{"formula": "rhombohedral GeSbTe3", "sg": "R3m, no. 160", "xc": "r2SCAN+rVV10", "bulk modulus [GPa]": 33}
{"formula": "rhombohedral Sb4TeS2", "sg": "R-3m, no. 166", "xc": "r2SCAN+rVV10", "bulk modulus [GPa]": 38}
{"formula": "monoclinic Sr2Ag3In", "sg": "Cm, no. 8", "xc": "DFT (r2SCAN)", "bulk modulus [GPa]": 44}
{"formula": "cubic magnesium telluride", "sg": "Fm-3m, no. 225", "xc": "DFT (r2SCAN)", "bulk modulus [GPa]": 50}
{"formula": "monoclinic LuTa3O9", "sg": "P2_1/m, no. 11", "xc": "r2SCAN+rVV10", "bulk modulus [GPa]": 160}
{"formula": "monoclinic Ag4HgGe2S7", "sg": "Cc, no. 9", "xc": "DFT (r2SCAN)", "bulk modulus [GPa]": 51}
{"formula": "rhombohedral Mn3Co4Ge", "sg": "R-3m, no. 166", "xc": "DFT (r2SCAN)", "bulk modulus [GPa]": 208}
{"formula": "trigonal PdAuTl2", "sg": "P-3m1, no. 164", "xc": "DFT (r2SCAN)", "bulk modulus [GPa]": 70}
{"formula": "orthorhombic V3Zn", "sg": "Cmmm, no. 65", "xc": "DFT (r2SCAN)", "bulk modulus [GPa]": 123}
{"formula": "tetragonal Na5Ca2", "sg": "I4/mmm, no. 139", "xc": "DFT (r2SCAN)", "bulk modulus [GPa]": 9}
{"formula": "monoclinic Mn3Al2O8", "sg": "C2/m, no. 12", "xc": "r2SCAN+U", "bulk modulus [GPa]": 183}
{"formula": "tetragonal Nb4W5", "sg": "I4/mmm, no. 139", "xc": "DFT (r2SCAN)", "bulk modulus [GPa]": 250}